PBE gives SrAlGe (P-6m2) a calculated density of 4.03 g/cc, a signed distance to the hull of all other phases (positive above) of -5 meV/atom, a cohesive energy Ec of 3.39 eV/atom and a total DOS at the Fermi energy of 0.43 per eV per atom.
r2SCAN gives rock-salt CaS (Fm-3m) a calculated density of 2.59 g/cc, a signed distance to the hull of all other phases (positive above) of -399 meV/atom and a cohesive energy Ec of 4.98 eV/atom. As measured, it has a density of 2.59 g/cm³ (oldhamite, calculated from X-ray cell) and a cohesive energy of 222 kcal/mol.
r2SCAN+rVV10 predicts that ZrTiTe4 (P2/m) has a calculated density of 6.18 g/cc, a signed distance to the hull of all other phases (positive above) of 15 meV/atom, a cohesive energy Ec of 4.41 eV/atom and a total DOS at the Fermi energy of 0.33 per eV per atom.
r2SCAN+rVV10 gives CsCu2Si (P63/mmc) a calculated density of 5.02 g/cc, a cohesive energy Ec of 3.51 eV/atom and a total DOS at the Fermi energy of 0.432 per eV per atom.